Simulation summary

crystal; system; theory; remark; decadic logarithm of the maximum rate coefficient in s⁻¹ at 300 °C in 100 Pa of N2
gas-phase reaction Ni(dmap)2 → Ni(CH3NCH2CH(CH3)O)(dmap) + CH3; dmap: 1-dimethylamino-2-propoxide; a collision-limit estimate on r2SCAN-D4//PBE0-D3(BJ) with Lindemann falloff; "not checked against measurements; a ground state's spin is unsure"; -1.0
the gas-phase reaction Si(CH3)3(OC(CH3)(CHC(CH3)(O))) → Si(CH3)3(OC(CH3)(CHCO)) + CH3; -; a collision-limit estimate on ωB97M-V//PBE0-D3(BJ) with Lindemann falloff; not checked against measurements; -13.2
gas-phase reaction BCl3 → BCl2 + Cl; -; a collision-limit estimate on ωB97M(2)//PBE0-D3(BJ) with Lindemann falloff; not checked against measurements; -31.6
gas-phase reaction Ni(tmeda)Cl2 → Ni(CH3N(CH2)CH2CH2N(CH3)CH3)Cl + HCl; tmeda: tetramethylethylenediamine; transition-state theory on ωB97M-V//PBE0-D3(BJ) with Lindemann falloff; "this method missed its lab check on main-group rates; the saddle lies below the separated products; a ground state's spin is unsure; a bond opens before this saddle, over an unknown barrier"; -7.2
gas-phase reaction RhH(CO)4 → Rh(CO)4 + H; -; a collision-limit estimate on ωB97M(2)//PBE0-D3(BJ) with Lindemann falloff; not checked against measurements; -10.3
gas-phase reaction Al(CH3CH(CH2)CH3)2(N(CH3)2) → Al(CH3CH(CH2)CH3)(CH3CHCH2)(N(CH3)2) + CH3; -; a collision-limit estimate on ωB97M(2)//PBE0-D3(BJ) with Lindemann falloff; not checked against measurements; -12.1
gas-phase reaction CH3CCH → CH2CCH + H; -; a collision-limit estimate on CCSD(T)//PBE0-D3(BJ) with Lindemann falloff; not checked against measurements; -18.3
gas-phase reaction Al(CH3CH(CH3)O)(C2H5)2 → Al(C2H5)2 + CH3CH(CH3)O; -; a collision-limit estimate on CCSD(T)//PBE0-D3(BJ) with Lindemann falloff; not checked against measurements; -25.7
gas-phase reaction WOF2 → WOF + F; -; a collision-limit estimate on CCSD(T)//PBE0-D3(BJ) with Lindemann falloff; "not checked against measurements; the products need a change of spin"; -39.1
gas-phase reaction Al(N(CH3)2)F2 → Al(N(CH3)2)F + F; -; a collision-limit estimate on ωB97M-V//PBE0-D3(BJ) with Lindemann falloff; not checked against measurements; -42.6
gas-phase reaction IrO3 → IrO2 + O; -; a collision-limit estimate on ωB97M(2)//PBE0-D3(BJ) with Lindemann falloff; not checked against measurements; -23.9
gas-phase reaction Al(hfac)Cl2 → Al(CF3C(O)CHCO)Cl2 + CF3; hfac: hexafluoroacetylacetonate; a collision-limit estimate on PBE0-D3(BJ) with Lindemann falloff; not checked against measurements; -14.0